DFT-PBEsol gives Ta2Pd2AlIn (P-4m2) a C33 of 235.8 GPa, a C44 of 78.09 GPa, a Poisson's ratio (Hill) of 0.316, a longitudinal sound velocity vl (polycrystalline) of 4.888 km/s, a S-wave velocity of the polycrystalline material of 2.537 km/s and an elastic-constant Debye temperature TD of 318.8 K.

DFT (r2SCAN) gives rhombohedral Ta2W5 (R-3m) a C33 of 417.3 GPa, a C44 of 137.2 GPa, a Poisson's ratio (Hill) of 0.309, a longitudinal sound velocity vl (polycrystalline) of 4.942 km/s, a S-wave velocity of the polycrystalline material of 2.600 km/s and an elastic-constant Debye temperature TD of 340.7 K.

DFT (r2SCAN) predicts that trigonal Cd5S4Te2Zn (P3m1) has a C33 of 93.05 GPa, a C44 of 12.96 GPa, a Poisson's ratio (Hill) of 0.365, a longitudinal sound velocity vl (polycrystalline) of 3.795 km/s, a S-wave velocity of the polycrystalline material of 1.748 km/s and an elastic-constant Debye temperature TD of 194.7 K.

DFT (LDA) gives trigonal GeSi (P3m1) a C33 of 194.1 GPa, a C44 of 52.10 GPa, a Poisson's ratio (Hill) of 0.209, a Vickers hardness (empirical model) of 9.353 GPa, a longitudinal sound velocity vl (polycrystalline) of 6.437 km/s and a S-wave velocity of the polycrystalline material of 3.902 km/s.

HSE06+D3 predicts that Sc2S2Se (R-3m) has a C33 of 29.61 GPa, a C44 of 5.14 GPa and a Poisson's ratio (Hill) of 0.268.

DFT-PBEsol predicts that tetragonal BGaIn2P4 (I-42m) has a C33 of 142.6 GPa, a C44 of 60.70 GPa, a Poisson's ratio (Hill) of 0.267, a Vickers hardness (empirical model) of 7.228 GPa, a longitudinal sound velocity vl (polycrystalline) of 5.774 km/s and a S-wave velocity of the polycrystalline material of 3.255 km/s.

GAM gives trigonal Cu2LaO4Y (P-3m1) a C33 of 214.6 GPa, a C44 of 14.59 GPa, a Poisson's ratio (Hill) of 0.358, a longitudinal sound velocity vl (polycrystalline) of 5.299 km/s, a S-wave velocity of the polycrystalline material of 2.491 km/s and an elastic-constant Debye temperature TD of 321.8 K.

DFT (r2SCAN) predicts that rhombohedral Cl6LiNaPb2 (R3) has a C33 of 25.59 GPa, a C44 of 11.00 GPa, a Poisson's ratio (Hill) of 0.330, a longitudinal sound velocity vl (polycrystalline) of 2.830 km/s, a S-wave velocity of the polycrystalline material of 1.424 km/s and an elastic-constant Debye temperature TD of 159.4 K.

DFT-PBEsol predicts that tetragonal Br6K2Si (I4/m) has a C33 of 19.60 GPa, a C44 of 4.64 GPa, a median energy of optical excitations of 7.688 eV, a Poisson's ratio (Hill) of 0.339, a longitudinal sound velocity vl (polycrystalline) of 2.346 km/s and a S-wave velocity of the polycrystalline material of 1.159 km/s.

DFT (r2SCAN) gives CoGe2 (I4/mcm) a C33 of 273.7 GPa, a C44 of 49.83 GPa, a Poisson's ratio (Hill) of 0.283, a longitudinal sound velocity vl (polycrystalline) of 5.538 km/s, a S-wave velocity of the polycrystalline material of 3.048 km/s and an elastic-constant Debye temperature TD of 423.0 K.

DFT-PBEsol predicts that hexagonal Al3Pd2Y (P6/mmm) has a C33 of 257.7 GPa, a C44 of 71.79 GPa, a Poisson's ratio (Hill) of 0.262, a longitudinal sound velocity vl (polycrystalline) of 5.939 km/s, a S-wave velocity of the polycrystalline material of 3.374 km/s and an elastic-constant Debye temperature TD of 432.7 K.

DFT-PBEsol gives hexagonal BaO3Pd (P63mc) a C33 of 197.8 GPa, a C44 of 12.02 GPa, a Poisson's ratio (Hill) of 0.322, a longitudinal sound velocity vl (polycrystalline) of 4.054 km/s, a S-wave velocity of the polycrystalline material of 2.078 km/s and an elastic-constant Debye temperature TD of 282.3 K.

DFT-PBEsol gives tetragonal AuCrNNi2 (P4/mmm) (remark: not the ground state) a C33 of 437.4 GPa, a C44 of 83.55 GPa, a largest local magnetic moment (spin contribution) of 2.164 Bohr magnetons, a Poisson's ratio (Hill) of 0.322, a longitudinal sound velocity vl (polycrystalline) of 5.486 km/s and a S-wave velocity of the polycrystalline material of 2.808 km/s.

DFT (r2SCAN) gives Sc3CoGa3Ge2 (P-62m) a C33 of 207.5 GPa, a C44 of 95.02 GPa, a Poisson's ratio (Hill) of 0.211, a longitudinal sound velocity vl (polycrystalline) of 5.860 km/s, a S-wave velocity of the polycrystalline material of 3.546 km/s and an elastic-constant Debye temperature TD of 456.9 K.

rev-vdW-DF2 predicts that Ti3S5Te (P31m) has a C33 of 34.93 GPa, a C44 of 13.71 GPa and a Poisson's ratio (Hill) of 0.199.

DFT (r2SCAN) predicts that CaPbTe2 (P4/mmm) (on the lattice of CaSnTe2) has a C33 of 112.9 GPa, a C44 of 14.99 GPa, a Poisson's ratio (Hill) of 0.267, a longitudinal sound velocity vl (polycrystalline) of 3.617 km/s, a S-wave velocity of the polycrystalline material of 2.041 km/s and an elastic-constant Debye temperature TD of 211.3 K.